DFT results

[r2SCAN] NiSi2Th2 (C2/m, no. 12): bulk modulus B0 = 112 GPa
[r2SCAN] ordered In0.75Al0.25N (I-42m, no. 121): bulk modulus B0 = 156 GPa
[r2SCAN] BaMg2O8P2 (P-3, no. 147): bulk modulus B0 = 74 GPa
[r2SCAN] ErPdGa (Pnma): bulk modulus B0 = 109 GPa
[r2SCAN] KNi2S2 (I4/mmm, no. 139): bulk modulus B0 = 49 GPa
[r2SCAN+rVV10] MgGeF6 (R-3): bulk modulus B0 = 38 GPa